First-principles data

compound & space group & system & method & remark & result \\
\hline
Ni2B & I4/mcm & +0.5% strain applied along the [001] axis & r2SCAN & - & average DOS within approximately ±0.2 eV of the Fermi level 0.580 states/eV per atom; E(ε) − E(0) 0.200 meV/atom; applied uniaxial stress (σ > 0 for tension) 1.477 GPa \\
In2SSeTe & Pm & - & N12-SX & - & calculated band gap 1.0 eV \\
TaCoSe5 & Cmcm & uniaxial ε_[100] = +2.25%, ε⊥ = 0 & rVV10 & - & average DOS within approximately ±0.4 eV of the Fermi level 0.778 states/eV per atom; E(ε) − E(0) 4.159 meV/atom; applied uniaxial stress (σ > 0 for tension) 2.578 GPa \\
Hf2TaSe6 & R-3 & - & LDA & doubtful: it includes the strain energy of another functional's geometry & formation energy from the elements -1.1 eV per atom \\